DFT results

Within HSE06, Ir2(SO4)3 (P21/c) is found to have a magnetization M of 0.00 μ_B/atom.

Within PBEsol, Ta7Rh23Pt10 (P-6m2) is found to have a magnetization M of 0.00 μ_B/atom.

Within r2SCAN, NbNi2Cu (I4/mmm) is found to have a magnetization M of 0.00 μ_B/atom.

Within r2SCAN, TaNb4Bi (Pmmn) is found to have a magnetization M of 0.00 μ_B/atom.

Within r2SCAN, ErTaO4 (C2/c) (remark: 4f moments left out) is found to have a magnetization M of 0.00 μ_B/atom.

Hf3SnO8 (P2) was studied in r2SCAN, where its magnetization M equals 0.00 μ_B/atom.

Within r2SCAN, Pt4Bi3Sb5 (Pm) is found to have a magnetization M of 0.00 μ_B/atom.

Within r2SCAN, W2CoIr3 (P2_1/m) is found to have a magnetization M of 0.00 μ_B/atom.

Ru2TiAl (P4/mmm) was studied in r2SCAN, where its magnetization M equals 0.00 μ_B/atom.

Ca3SnSe4 (Pm-3m) was studied in r²SCAN+rVV10, where its magnetization M equals 0.00 μ_B/atom.

Within r2SCAN, CsAl2Hf2F15 (C2) is found to have a magnetization M of 0.00 μ_B/atom.

Ir3AuSn4 (P2_1/c) was studied in r2SCAN, where its magnetization M equals 0.00 μ_B/atom.

Within r2SCAN, PtGe3O8 (C2/c) is found to have a magnetization M of 0.00 μ_B/atom.

RhTe (P2_1/c) was studied in r²SCAN+rVV10, where its magnetization M equals 0.00 μ_B/atom.

Cu12SnSi5O18 (P1) was studied in B3LYP, where its magnetization M equals 0.00 μ_B/atom.

Within r2SCAN, Ba2HgTe2 (P4/nmm) is found to have a magnetization M of 0.00 μ_B/atom.

MgTaCoOs (F-43m) was studied in r2SCAN, where its magnetization M equals 0.00 μ_B/atom.

Within HSE06, Ni3Ru3Al4Te2 (P-4m2) is found to have a magnetization M of 0.00 μ_B/atom.

Within r²SCAN+rVV10, KGaGeSe4 (I-4) is found to have a magnetization M of 0.00 μ_B/atom.

Sc5Sb4Te (Immm) was studied in r²SCAN+rVV10, where its magnetization M equals 0.00 μ_B/atom.

Na3Fe2Co10As36 (P-3) was studied in r2SCAN, where its magnetization M equals 0.00 μ_B/atom.

Ag2As2O7 (Fd-3m) was studied in r2SCAN (remark: the magnetic order is undecided), where its magnetization M equals 0.00 μ_B/atom.

Within r2SCAN, CaZr2ON2 (I4/mmm) is found to have a magnetization M of 0.00 μ_B/atom.

Within r²SCAN+rVV10, Ca2LaAl3Sn2O12 (I4_1/acd) is found to have a magnetization M of 0.00 μ_B/atom.

Within r²SCAN+rVV10, Bi2S3 (C2/m) is found to have a magnetization M of 0.00 μ_B/atom.

Within r2SCAN, LaZnSi (P-6m2) is found to have a magnetization M of 0.00 μ_B/atom.

Within HSE06, Be2SeS (P63mc) is found to have a magnetization M of 0.00 μ_B/atom.

CsPt3In4 (P4/mmm) was studied in r2SCAN, where its magnetization M equals 0.00 μ_B/atom.

Within r2SCAN, La3Bi5O12 (I-43m) is found to have a magnetization M of 0.00 μ_B/atom.

MgZnP4 (P4_1) was studied in LAK, where its magnetization M equals 0.00 μ_B/atom.

Within r2SCAN, Ta2NiRu (Cmcm) (remark: the magnetic order is undecided) is found to have a magnetization M of 0.06 μ_B/atom.

KTa14Nb8Bi4 (P4/mmm) was studied in r2SCAN, where its magnetization M equals 0.00 μ_B/atom.